First-principles data

Task: estimate the PBEsol result for adsorbed atomic H on the (110) surface of NiAl [Pm-3m] (unreconstructed, with the step along [1-11], on the vicinal (5 4 -1) surface with terraces 10.5 Å wide, one H per 9.9 Å of step, with H at the step, bonded to 1 Ni of the step's foot and 1 Ni of the terrace) (remark: not checked against measurements; on a coarse k-mesh; may be a saddle).
Answer: energy above its best site at the step 0.21 eV